- zincblende GeSi, bismuth atom occupying a silicon lattice site, ordered structure, +1 charge state: DFT (r2SCAN) isotropic on-site force constant of Bi 11.5 eV/Å²
- 4H-SiC in P63mc, Bi on C's site, 4H polytype, hexagonal (h) C site, charge +1: DFT (r2SCAN) smallest eigenvalue of the on-site force-constant matrix of Bi 27.5 eV/Å², intermediate principal on-site spring constant k_mid of bismuth 28.0 eV/Å², on-site force constant of Bi along the stiffest direction 28.0 eV/Å²
- cubic diamond (carbon), substitutional bismuth impurity, q = +1: hybrid DFT (HSE06) (remark: from a small supercell, whose images affect the defect strongly) isotropic on-site force constant of Bi 59.2 eV/Å²
- AlN (aluminum nitride), bismuth atom occupying an aluminum lattice site, electrically neutral: hybrid DFT (HSE06) smallest eigenvalue of the on-site force-constant matrix of Bi 19.2 eV/Å², intermediate principal on-site spring constant k_mid of bismuth 20.7 eV/Å², on-site force constant of Bi along the stiffest direction 20.7 eV/Å²
- wurtzite ZnO in P63mc, Bi on Zn's site, charge +1: hybrid DFT (HSE06) smallest eigenvalue of the on-site force-constant matrix of Bi 16.9 eV/Å², intermediate principal on-site spring constant k_mid of bismuth 18.6 eV/Å², on-site force constant of Bi along the stiffest direction 18.6 eV/Å²